Calculated properties

rock-salt PbSe (Fm-3m) | r²SCAN+rVV10 (remark: without LO-TO splitting) | maximum zone-center phonon frequency (no LO-TO splitting) 45 cm⁻¹; vs measured: zone-centre TO phonon = 44 cm⁻¹ (NaCl type, 77 K)